Computed values

Task: estimate the GW (G0W0 from PBEsol) result for SnGeO4 in Cmmm.
Answer: calculated direct band gap 2.125 eV

Q: What does HSE06@PBE give for Ag3AsSe3 in R3c, rhombohedral (pressurized to 4.5 GPa)?
A: The calculated direct band gap is 1.633 eV.